Calculated properties

amorphous Ru₇₀Ta₃₀ with one added Rh atom, largest interstitial voids as initial sites, relaxed, arithmetic mean over sites by RPBE on r²SCAN geometries (remark: not checked against measurements; a learned potential made the glass) -> solution energy (against bulk Rh) -0.26 eV
aqueous conversion of [Ce(H3SiO4)(H2O)7]³⁺ (square antiprismatic, singlet, ligand bound by 1 O, protonated at O ×3) to [Ce(H3SiO4)(H2O)8]³⁺ (tricapped trigonal prismatic, singlet, ligand bound by 1 O, protonated at O ×3), balanced by liquid water; ligand, in any protonation state: silicate by PBE0-D3(BJ)/SMD//B3LYP-D4 with no outer waters (remark: not checked against measurements) -> standard Gibbs energy change at 25 °C 13.0 kJ/mol
HCl adsorbed on bare amorphous HfO2, coverage 0.84 per nm², intact by HSE06-D3//r²SCAN+rVV10 (remark: not checked against measurements; one small patch, and a learned potential made the glass; at best metastable, as a reacted form is lower in r2SCAN+rVV10) -> adsorption energy (negative if bound) -0.58 eV
hydroxylated α-Al2O3(0001), with 15.3 bridging OH per nm², surface O atom (bonded to H and 2 Al, and to Zn of the adsorbate; donating 2 H bonds to O; level with the adsorbate-free surface's top heavy atom) beside intact adsorbed ZnMe2, coverage 0.73 per nm² by PBEsol ΔSCF on r²SCAN+rVV10 geometries (remark: its lab check passed, but had no case like this) -> core-level O 1s binding energy (from the vacuum level of the adsorbate-free surface, calibrated to one measured line) 535.80 eV, core-level O 1s binding-energy shift (relative to the substrate's own line) 1.46 eV
amorphous Ga-Zn-O with Ga:Zn = 1:2, O atom (bonded to 3 Ga; 2.31 Å from the defect) at interstitial H (charge -1; as a hydroxyl; nearest metals Ga at 2.3 Å, Zn at 2.4 Å, Ga at 2.7 Å, Ga at 2.8 Å and Zn at 2.9 Å) by LAK on r²SCAN geometries (remark: such values missed their lab check; a learned potential made the glass; metals trap two of the electrons, and in HSE06 such forms are almost never as stable as charge +1) -> quadrupole coupling C_Q of ¹⁷O 5.06 MHz
Mg-Cu-In compound MgCu₄In (space group #216) by r²SCAN + SOC (remark: not checked against measurements) -> squared Drude plasma energy 47.0 eV²
a-Si₃N₄ with an areal density of 4.3 per nm² for NH₂ and 4.3 per nm² for NH, reaction N-H* + MoCl5 → N-MoCl4* + HCl at a full inhibitor layer of pinacolborane (bound by HBpin + H* → BC6H12O2* + H2; 1.7 per nm²), less one molecule per cell,, 1.16 nm² supercell, gas pressure 10 Pa by transition-state theory on optB88-vdW//r²SCAN+rVV10 (remark: not checked against measurements; its edge-sharing tetrahedra may be unusually reactive; one patch of a glass that a learned potential made; the slab has a lower form; with estimated vibrations) -> Arrhenius activation energy of the reaction from the adsorbed state (400 °C) 0.65 eV, log10 of the rate constant of the reaction from the adsorbed state in s⁻¹ (400 °C) 8.3, log10 of the reverse rate constant in s⁻¹ (400 °C) 10.4, log10 of the reaction probability per collision (400 °C) 0.0
transition state of the gas-phase ligand exchange Cu(dmap)2 + BH3 → CuH(dmap) + BH2OCH(CH2N(CH3)2)(CH3), doublet path, step 2 of 2; dmap: 1-dimethylamino-2-propoxide by ωB97X-D3(BJ) -> magnitude of the imaginary frequency 438 cm-1, Cu-B distance (additional bond between the two reactants) 2.47 Å, Cu-B Mayer bond order (additional bond between the two reactants) 0.19, total Hirshfeld charge on the first reactant's atoms 0.30 e, net spin population on the first reactant's atoms 0.87